Task: estimate the r2SCAN meta-GGA result for monoclinic BaHfSi2O7 (C2, No. 5).
Answer: volume per atom 13.3 Å3/atom

Q: What does r²SCAN+rVV10 give for Ba$_3$AlAs$_3$ (Cmce, no. 64)?
A: The electron density-of-states effective mass is 0.74 m_e, the effective DOS N$_c$ (T = 300 K) is 1.6e+19 cm^-3, the spacing of the two lowest CBs is 0.32 eV, the valence-band hole effective mass is 1.0 m_e, the density of states effective mass of holes is 1.8 m_e and the effective DOS N$_v$ (T = 300 K) is 6.3e+19 cm^-3.

Task: estimate the r²SCAN+rVV10 result for CdGa$_2$TeSe$_3$ (P1, no. 1).
Answer: Cd 4d PDOS per atom integrated over occupied states 10, mean energy of the filled cadmium 4d states measured from the valence band edge -8.11 eV, Ga 4s PDOS per atom integrated over occupied states 1.1, mean energy of the filled gallium 4s states measured from the valence band edge -6.99 eV, Ga 4p PDOS per atom integrated over occupied states 1.8 and Te 5s PDOS per atom integrated over occupied states 1.7

Q: What does r2SCAN meta-GGA give for Zn$_2$B$_2$O$_5$ (P$\bar{1}$, no. 2)?
A: The 11 component of the elastic stiffness tensor in Voigt notation is 172 GPa, the 12 component of the elastic stiffness tensor in Voigt notation is 106 GPa, the 13 component of the elastic stiffness tensor in Voigt notation is 96.4 GPa, the 22 component of the elastic stiffness tensor in Voigt notation is 217 GPa, the 23 component of the elastic stiffness tensor in Voigt notation is 143 GPa and the 33 component of the elastic stiffness tensor in Voigt notation is 270 GPa.

Q: What does r2SCAN meta-GGA give for LaMgZnIn2 (I-4m2)?
A: The main component V$_{zz}$ of the EFG tensor at La is 7.14 ×10²¹ V/m², the quadrupole asymmetry parameter for lanthanum is 0.00, the size of the La NMR quadrupolar coupling C$_Q$ is 35.6 MHz, the highest NQR transition frequency for La is 7.62 MHz, the main component V$_{zz}$ of the EFG tensor at Mg is -1.08 ×10²¹ V/m² and the quadrupole asymmetry parameter for magnesium is 0.00.

Q: What does r2SCAN meta-GGA give for Ca$_3$Mg$_2$In$_4$ (C2/m, no. 12)?
A: The reflectance at 450 nm is 60 %, the reflectance at 550 nm is 62 %, the reflectance at 633 nm is 66 % and the reflectance at 650 nm is 66 %.

Q: What does r²SCAN+rVV10 give for TlAg$_5$Te$_4$ (Immm, no. 71)?
A: The mean interband ε″ (800–2500 nm) is 15.

Q: What does r²SCAN+rVV10 shifted to the HSE06 gap give for C2H5N5 (P31)?
A: The real part of the refractive index at 589 nm with the electric field perpendicular to c is 1.67 and the c-axis refractive index at 589 nm is 1.79.